DFT results

We ran rev-vdW-DF2 on COOH on C6H6-precovered Mo(321) (1.2 C6H6/nm²) (1.67 nm² surface supercell) (remark: this method missed its lab check on clean surfaces; the clean surface's cell may differ in width) and found that its ΔΔE_ads vs. clean surface (positive = weaker binding) is -0.03 eV.